DFT results

Compound & Symmetry & System & Method & Strain energy per atom [meV per atom] & Mean biaxial stress (tension positive) [GPa] \\
\hline
AgCa2LiCl6 & R3 & +2% biaxial (0001) strain at constant perpendicular cell length & PET-MAD-S 1.6 (machine-learned potential) & 4.438 & 1.351 \\